{"compound": "clean ruthenium (0001) surface", "system": "reaction Cu(hfac)2 → Cu(hfac)* + hfac* (Cu(hfac)2 = bis(hexafluoroacetylacetonato)copper) at a full inhibitor layer of (dimethylamino)trimethylsilane (bound by SiMe3(NMe2) → SiC5H14N* + ½ H2; 1.9 per nm²), less one molecule per cell,, 1.57 nm² cell, gas at 10 Pa", "method": "transition-state theory on rev-vdW-DF2//r²SCAN+rVV10", "remark": "not checked against measurements; from a constrained structure, not a true saddle; with estimated vibrations", "log₁₀ of the net reaction rate per surface site (s⁻¹) at 150 °C, side reactions ignored": 4.1, "log₁₀ of the net reaction rate per surface site (s⁻¹) at 250 °C, side reactions ignored": 4.0, "log₁₀ of the net reaction rate per surface site (s⁻¹) at 350 °C, side reactions ignored": 4.0}
{"compound": "bare W(110)", "system": "reaction [C4H9S]* + Mo(C6H6)2 → [C4H9S]Mo(C6H6)* + C6H6 at a full inhibitor layer of butanethiol (bound by BuSH → C4H9S* + ½ H2; 6.1 per nm²), 1.48 nm² cell, gas at 10 Pa", "method": "transition-state theory on r²SCAN+rVV10", "remark": "not checked against measurements; a structure isn't fully relaxed; from a constrained structure, not a true saddle; the final products' energy is unknown; with estimated vibrations", "log₁₀ of the net reaction rate per surface site (s⁻¹) at 150 °C, side reactions ignored": -100.8, "log₁₀ of the net reaction rate per surface site (s⁻¹) at 250 °C, side reactions ignored": -81.7, "log₁₀ of the net reaction rate per surface site (s⁻¹) at 350 °C, side reactions ignored": -68.6}
{"compound": "amorphous SiO2 with 4.1 OH/nm²", "system": "reaction O-H* + RuO4 → O-RuO3(OH)* at a full inhibitor layer of (dimethylamino)dimethyl(octyl)silane (bound by SiMe2(nOct)(NMe2) + H* → SiC10H23* + C2H7N; 2.8 per nm²), less one molecule per cell,, 1.45 nm² cell, gas at 10 Pa", "method": "transition-state theory on HSE06-D3(BJ)//r²SCAN+rVV10", "remark": "not checked against measurements; an unconfirmed saddle; its electronic state is in doubt; one patch of a glass that a learned potential made; the product can fall back, so it assumes a further step that takes 1 s; the reference layer relaxed to a lower form; the slab has a lower form; with estimated vibrations", "log₁₀ of the net reaction rate per surface site (s⁻¹) at 150 °C, side reactions ignored": -23.7, "log₁₀ of the net reaction rate per surface site (s⁻¹) at 250 °C, side reactions ignored": -21.5, "log₁₀ of the net reaction rate per surface site (s⁻¹) at 350 °C, side reactions ignored": -20.0}
{"compound": "clean TiN (100) facet", "system": "reaction C5H9O2* → C4H9* + CO2 at a full inhibitor layer of pivalic acid (bound by tBuCOOH → C5H9O2* + ½ H2; 3.9 per nm²), 1.78 nm² cell", "method": "transition-state theory on rev-vdW-DF2//r²SCAN+rVV10", "remark": "r2SCAN+rVV10 missed its lab check on layers' densities and losses; faster ways of decomposing weren't searched; from a constrained structure, not a true saddle; its electronic state is in doubt; the loss may only thin the layer; the path was followed in a higher electronic state; the saddle may be that of another motion; with estimated vibrations", "log₁₀ of the net reaction rate per surface site (s⁻¹) at 150 °C, side reactions ignored": -23.9, "log₁₀ of the net reaction rate per surface site (s⁻¹) at 250 °C, side reactions ignored": -16.8, "log₁₀ of the net reaction rate per surface site (s⁻¹) at 350 °C, side reactions ignored": -12.0, "log₁₀ of the net reaction rate per surface site (s⁻¹) at 450 °C, side reactions ignored": -8.5}
{"compound": "amorphous HfO2 with 6.7 OH per nm²", "system": "reaction O-H* + HfCp2Me2 → O-Hf(C5H5)2Me* + CH4 (HfCp2Me2 = bis(cyclopentadienyl)dimethylhafnium) at a full inhibitor layer of butanethiol (bound by BuSH + OH* → C4H9S* + H2O; 3.3 per nm²), less one molecule per cell,, 1.19 nm² cell, gas at 10 Pa", "method": "transition-state theory on rev-vdW-DF2//r²SCAN+rVV10", "remark": "not checked against measurements; from a constrained structure, not a true saddle; one patch of a glass that a learned potential made; the top may be a constrained point on the way into the layer; with estimated vibrations", "log₁₀ of the net reaction rate per surface site (s⁻¹) at 150 °C, side reactions ignored": -0.2, "log₁₀ of the net reaction rate per surface site (s⁻¹) at 250 °C, side reactions ignored": -0.6, "log₁₀ of the net reaction rate per surface site (s⁻¹) at 350 °C, side reactions ignored": -0.9}
{"compound": "clean copper (110) surface", "system": "reaction [C5H14NSi]* + HfCl4 → Cl* + [C5H14NSi]HfCl3* at a full inhibitor layer of (dimethylamino)trimethylsilane (bound by SiMe3(NMe2) → SiC5H14N* + ½ H2; 1.9 per nm²), 1.08 nm² cell, gas at 10 Pa", "method": "transition-state theory on rev-vdW-DF2//r²SCAN+rVV10", "remark": "not checked against measurements; from a constrained structure, not a true saddle; the product can fall back, so it assumes a further step that takes 1 s; the top may be a constrained point on the way into the layer; with estimated vibrations", "log₁₀ of the net reaction rate per surface site (s⁻¹) at 150 °C, side reactions ignored": -3.1, "log₁₀ of the net reaction rate per surface site (s⁻¹) at 250 °C, side reactions ignored": -4.9, "log₁₀ of the net reaction rate per surface site (s⁻¹) at 350 °C, side reactions ignored": -6.0}